- freestanding (010)-oriented ZrO2 thin film 2 cation layers thick, cut from the ferroelectric orthorhombic Pca2_1 phase, bare slab, polar direction along c: r²SCAN+rVV10 (remark: not checked against measurements; the film left that phase as it relaxed, and what it became depends on the search) mean Bader charge of the cations in cation layer 1, counted inward from the surface and averaged over the two faces 2.60 e